Simulation summary

Task: estimate the r²SCAN+rVV10 result for the coincidence interface of Al-terminated θ-CuAl2(001) with Ti(0001) (matched at 3:15 surface cells, rotated by 15°, Ti strained by 0.1% and -3.6%) (remark: the same calculation in r2SCAN missed its lab check; an idealized interface; the partner is strained, as a thick film wouldn't be; the partner has distorted; the interface was relaxed in a higher electronic state).
Answer: work of adhesion 3.64 J/m²